DFT results

r²SCAN gives Sr$_{2}$Al$_{2}$O$_{5}$ [Ima2, #46] a shear modulus G of 64 GPa and a Young's modulus of elasticity of 166 GPa.